According to r2SCAN+rVV10, rhombohedral Bi11Te10Se4Cl6 (space group R-3m) has a modulus of rigidity of 12 GPa and a modulus of elasticity of 32 GPa.